Calculated properties

aluminium (Fm3̄m), Cu-F pair (Cu on Al's site and F off-centre on a vacant Al site), 108 atoms in the defect-free supercell; PBEsol on rescaled r²SCAN geometries (remark: the same calculation in r2SCAN missed its lab check on indium's pairs in Cu and Ag; takes r2SCAN's k-mesh correction, which is too large for this functional; may include binding to the vacancy beside F; may not be converged with the k-mesh); E_b of the most stable configuration found (E_b > 0 for attraction): 0.094 eV
hydroxylated monoclinic-phase HfO₂ (1̄11), OH site density 2.3 per nm² terminal plus 2.3 per nm² bridging, reaction O-H* + O-Hf(C5H5)(NMe2)2* → (O)2Hf(C5H5)(NMe2)* + HNMe2 (later ligand exchange; following O-H* + HfCp(NMe2)3 → O-Hf(C5H5)(NMe2)2* + HNMe2; the grafted Hf is bonded to two O of the surface), surface supercell of 1.31 nm²; HSE06-D3(BJ)//r²SCAN+rVV10 (remark: r2SCAN+rVV10 missed its lab check on barriers; a higher saddle may lie on the way); activation barrier: 0.93 eV; ΔE‡_rev (adsorbed products): 0.54 eV; energetic span of the reaction path, desorption included (largest rise from any state to a later one): 0.98 eV
Pca2₁ HfO₂ with 6.25% La on cation sites, compensated by vacancies on 1.56% of O sites, at zero stress, single quasirandom Hf₃₀La₂O₆₃ supercell without domain walls, tensor axes: 1 long axis, 3 along P (P = 0 in fluorite); r²SCAN+rVV10 (remark: not checked against measurements); e33 piezoelectric coefficient: -1.46 C m⁻²; e31 piezoelectric coefficient: -1.62 C m⁻²; e32 piezoelectric coefficient: -1.53 C m⁻²; e15 piezoelectric coefficient: -0.29 C m⁻²; e24 piezoelectric coefficient: 0.58 C m⁻²
α-cristobalite SiO2(101) with 4.9 single silanols per nm², ordered monolayer of the silanetriol C8H20O3Si (O-H* + R-Si(OH)3 → O-Si(OH)2R* + H2O, R = octyl), 2.45 molecules per nm², 1 per cell; rev-vdW-DF2 (remark: this kind of calculation missed its lab check; the silanes aren't cross-linked); adlayer thickness from the outermost atom of the uncoated surface to that of the adsorbates, disregarding hydrogen: 6.2 Å